Calculated properties

crystal, symmetry, case, method, remark, result
Lu2O2(O2), No. 12, Lu vacancy, r²SCAN with HSE06 band edges, further charges may be stable, "zero-phonon transition energy for electron capture by the q = -2 defect 3.58 eV; Franck–Condon shift for electron capture at charge -2 1.16 eV; mean energy of the phonons coupled to electron capture by a center of charge -2 90 meV; classical NMP barrier (e⁻ capture, initial charge state -2) 1.27 eV; peak photon energy emitted if electron capture by the -2 charge state is radiative 2.43 eV; full width at half maximum of the emission band at room temperature for electron capture at charge -2 0.78 eV"
BiInCl6, C2, -, HSE06, -, calculated monolayer energy gap 4.89 eV
spinel CuCr2Se4(110) surface, -, "top layer half a layer of Se, then Cr", r²SCAN, -, electron work function 4.79 eV
B2 ScAl, -, dilute Mn solute, r²SCAN, it replaces Al, solution energy E_sol at solute saturation 0.30 eV; volume change 2.3 Å³ per solute atom; μ_solute 3.9 μ_B
NbMo7(101) surface, No. 123, "top layer half a layer of Mo, then NbMo and, on the other side, top layer half a layer of Mo, then 2 Mo and 2 Mo", r²SCAN, -, surface energy averaged over both terminations 3.26 J/m²; mean direction-averaged surface stress (tensile positive) 1.9 N/m
Ge5Si11, P1, "(001) surface, ending in Ge over Si, Ge and Ge, from the bulk band edges", HSE06, -, ionization potential (IP) 4.91 eV
Ba2HfSe2S2, No. 139, Al substitutional on Hf, r²SCAN+rVV10 with HSE06 band edges, further charges may be stable, N_unpaired (q = 0) 1; N_unpaired (q = -1) 0.00
Al10Ge2O19, No. 36, "neutral O vacancy, site 4a at 0 0.1 0.76, O-rich", r²SCAN, -, defect formation energy (no ionic relaxation) 4.65 eV; change in total magnetic moment 0.0 μ_B
beta-Ga2O3, No. 12, C substitutional on O adjacent to a Hf substitutional on Ga, HSE06, the host may rearrange around C_O–Hf_Ga(+3), metastable trap level Et − Ev (4+/3+) 1.87 eV; metastable trap depth Ec − Et (4+/3+) 2.31 eV
Si-I, -, substitutional Al dopant adjacent to the Li interstitial, r²SCAN, -, pair binding energy (> 0 is attractive) for Al_Si′ + Li_i• -> (Al_Si-Li_i)× 0.53 eV
Y2SiO5, P21/c, "Y vacancy, site 4e at 0.03 0.13 0.23", HSE06, -, trap level Et − Ev (2-/3-) 1.78 eV; trap depth Ec − Et (2-/3-) 4.74 eV
NbP2(10-1) surface, No. 12, "top layer P, then P and Nb", r²SCAN, -, direction-averaged surface stress (tensile positive) 1.7 N/m